Computed values

Calculations on NdMnSi (P4/nmm, tetragonal) with r²SCAN yield a calculated density of 5.99 g/cm^3, a signed distance to the hull of all other phases (positive above) of -61 meV/atom and a total DOS at the Fermi energy of 0.18 per eV per atom.